{"compound": "CoIrNiSi6", "space_group": "P3m1", "method": "SCAN", "density of states within about 0.2 eV of the Fermi energy [states/eV per atom]": 0.231}
{"compound": "Ga4P3N", "space_group": "Pm-3m", "method": "DFT (r2SCAN)", "remark": "doubtful", "density of states within about 0.2 eV of the Fermi energy [states/eV per atom]": 0.421}
{"compound": "Mn3PtNi4", "space_group": "I4/mmm", "method": "vdW-DF2", "density of states within about 0.2 eV of the Fermi energy [states/eV per atom]": 1.147, "spin polarization near E_F [%]": 6.84, "maximum local spin moment [μ_B]": 3.153}
{"compound": "Zr2NbSi2", "space_group": "P4/mbm", "system": "-3.6% [110] uniaxial strain", "method": "MS2", "density of states within about 0.2 eV of the Fermi energy [states/eV per atom]": 0.411}
{"compound": "NbRu4Al3", "space_group": "Cmmm", "system": "(100) in-plane biaxial strain of -1.6%", "method": "DFT (PBEsol)", "density of states within about 0.2 eV of the Fermi energy [states/eV per atom]": 0.456, "total energy per atom referenced to zero strain [meV per atom]": 9.770, "mean in-plane stress σ_∥ (positive = tensile) [GPa]": -7.232}
{"compound": "IrCu4Al5", "space_group": "C2/m", "method": "DFT (r2SCAN)", "density of states within about 0.2 eV of the Fermi energy [states/eV per atom]": 0.260, "shear modulus (VRH average) [GPa]": 78.71, "Hill-averaged Young's modulus [GPa]": 198.9, "isotropic Poisson ratio (VRH)": 0.264, "speed of sound (longitudinal, polycrystalline) [km/s]": 5.966, "speed of sound (shear waves, polycrystal) [km/s]": 3.380}
{"compound": "ZrPd8", "space_group": "I4/mmm", "system": "under 8 GPa pressure", "method": "LAK", "density of states within about 0.2 eV of the Fermi energy [states/eV per atom]": 0.780}
{"compound": "UPdGa", "space_group": "P-62m", "method": "hybrid DFT (HSE06)", "density of states within about 0.2 eV of the Fermi energy [states/eV per atom]": 0.385, "spin polarization near E_F [%]": -4.18, "maximum local spin moment [μ_B]": 2.078}
{"compound": "Sr4Al2Ge2BiAs", "space_group": "Pm", "method": "DFT (r2SCAN)", "density of states within about 0.2 eV of the Fermi energy [states/eV per atom]": 0.218}
{"compound": "Si5P", "system": "sheet, cell parameters taken from As5P", "method": "DFT (PBEsol)", "density of states within about 0.2 eV of the Fermi energy [states/eV per atom]": 0.243}
{"compound": "ordered Cd0.5Zn0.5CuO2", "space_group": "Imm2", "method": "r²SCAN+rVV10", "density of states within about 0.2 eV of the Fermi energy [states/eV per atom]": 0.394}
{"compound": "Li2MoF6", "space_group": "P312", "method": "DFT (LDA)", "density of states within about 0.2 eV of the Fermi energy [states/eV per atom]": 0.857, "spin polarization near E_F [%]": 100, "maximum local spin moment [μ_B]": 1.613}
{"compound": "Sr6AgIn", "space_group": "I4/mmm", "system": "+1.5% uniaxial strain along [110]", "method": "OFR2", "density of states within about 0.2 eV of the Fermi energy [states/eV per atom]": 1.024}
{"compound": "HfPdP", "space_group": "P-62m", "system": "cell parameters taken from HfPdAs", "method": "AM05", "density of states within about 0.2 eV of the Fermi energy [states/eV per atom]": 0.579}
{"compound": "NbW2Se6", "space_group": "Cm", "method": "DFT (r2SCAN)", "density of states within about 0.2 eV of the Fermi energy [states/eV per atom]": 0.386}
{"compound": "Ni5GeSi", "space_group": "P4/mmm", "method": "DFT (r2SCAN)", "density of states within about 0.2 eV of the Fermi energy [states/eV per atom]": 0.249}
{"compound": "MoPtGa", "space_group": "Cmmm", "system": "+1% uniaxial strain along [100]", "method": "DFT (LDA)", "density of states within about 0.2 eV of the Fermi energy [states/eV per atom]": 0.610}
{"compound": "CrV2MoO6", "space_group": "R3", "method": "DFT (r2SCAN)", "remark": "doubtful", "density of states within about 0.2 eV of the Fermi energy [states/eV per atom]": 0.625, "spin polarization near E_F [%]": -26.49, "maximum local spin moment [μ_B]": 2.667}
{"compound": "Sn3Pb", "space_group": "I-42d", "method": "LAK", "remark": "doubtful: the k-mesh, or the interpolation on it, may be too coarse", "density of states within about 0.2 eV of the Fermi energy [states/eV per atom]": 0.485}
{"compound": "TiMoTaSe6", "space_group": "P3m1", "method": "DFT (r2SCAN)", "density of states within about 0.2 eV of the Fermi energy [states/eV per atom]": 0.447}
{"compound": "TaRhCoPt", "space_group": "Pmmm", "system": "+0.5% uniaxial strain along [001]", "method": "DFT (PBEsol)", "density of states within about 0.2 eV of the Fermi energy [states/eV per atom]": 0.530, "mean Fermi velocity ⟨v_F⟩ [10⁵ m/s]": 3.252, "spin polarization near E_F [%]": -21.24, "maximum local spin moment [μ_B]": 0.678, "magnetocrystalline anisotropy energy (positive for an easy axis) [meV per atom]": -0.036, "K_u [MJ/m³]": -0.416}
{"compound": "FeCu7", "space_group": "I4/mmm", "system": "cell parameters taken from FePd7", "method": "DFT (PBEsol)", "density of states within about 0.2 eV of the Fermi energy [states/eV per atom]": 0.697, "spin polarization near E_F [%]": -55.67, "maximum local spin moment [μ_B]": 3.087}
{"compound": "VAu5As", "space_group": "P4/mmm", "system": "cell parameters taken from VPd5As", "method": "HSE12", "remark": "doubtful: the cell isn't fully relaxed", "density of states within about 0.2 eV of the Fermi energy [states/eV per atom]": 0.371, "spin polarization near E_F [%]": 22.16, "maximum local spin moment [μ_B]": 2.797}
{"compound": "AuAg8", "space_group": "I4/mmm", "method": "DFT (r2SCAN)", "density of states within about 0.2 eV of the Fermi energy [states/eV per atom]": 0.264}
{"compound": "Co2CuAl4", "space_group": "I4/mmm", "method": "DFT (r2SCAN)", "density of states within about 0.2 eV of the Fermi energy [states/eV per atom]": 0.606, "shear modulus (VRH average) [GPa]": 66.91, "Hill-averaged Young's modulus [GPa]": 169.7, "elastic stiffness c11 [GPa]": 218.2, "elastic stiffness c13 [GPa]": 89.75, "elastic stiffness c33 [GPa]": 165.0}
{"compound": "LaLuMn2Al6", "space_group": "Fm-3m", "method": "DFT (LDA)", "density of states within about 0.2 eV of the Fermi energy [states/eV per atom]": 0.372, "shear modulus (VRH average) [GPa]": 52.08, "Hill-averaged Young's modulus [GPa]": 132.8, "elastic stiffness c11 [GPa]": 256.2, "elastic stiffness c12 [GPa]": 19.52, "elastic stiffness c44 [GPa]": 27.85}
{"compound": "Mg2HfAu2Ga2", "space_group": "R-3m", "method": "hybrid DFT (HSE06)", "density of states within about 0.2 eV of the Fermi energy [states/eV per atom]": 0.315}
{"compound": "HfZr5GaSb2", "space_group": "Amm2", "system": "-1% biaxial strain in the (001) plane", "method": "vdW-DF3-opt1", "density of states within about 0.2 eV of the Fermi energy [states/eV per atom]": 0.353}
{"compound": "VPbO2", "space_group": "R-3m", "method": "hybrid DFT (HSE06)", "density of states within about 0.2 eV of the Fermi energy [states/eV per atom]": 0.105, "spin polarization near E_F [%]": 23.25, "maximum local spin moment [μ_B]": 1.700}
{"compound": "β-Sn", "space_group": "I41/amd", "system": "shear strain of +4.5% between the [110] and [001] directions", "method": "DFT (r2SCAN)", "density of states within about 0.2 eV of the Fermi energy [states/eV per atom]": 0.447, "mean Fermi velocity ⟨v_F⟩ [10⁵ m/s]": 13.12, "total energy per atom referenced to zero strain [meV per atom]": 4.195, "shear stress component [GPa]": 1.128}
{"compound": "Pd5Ni4", "space_group": "Immm", "system": "-1% [100] uniaxial strain", "method": "DFT (r2SCAN)", "density of states within about 0.2 eV of the Fermi energy [states/eV per atom]": 0.930, "spin polarization near E_F [%]": -69.91, "maximum local spin moment [μ_B]": 1.004, "total energy per atom referenced to zero strain [meV per atom]": 0.752, "applied uniaxial stress (σ > 0 for tension) [GPa]": -1.599}
{"compound": "CrIrTe", "space_group": "Cmcm", "system": "at 6 GPa", "method": "DFT (LDA)", "density of states within about 0.2 eV of the Fermi energy [states/eV per atom]": 0.435}